Computed values

Q: What does MACE-MPA-0 (machine-learned potential) give for YNiAs [P-6m2]?
A: The average volume per atom is 18.4 Å3/atom.